First-principles data

We ran vdW-DF-cx on rock-salt FRb and found that its lattice constant a is 5.655 Å. When FRb (Fm-3m) is measured, a = 5.64 Å (298 K).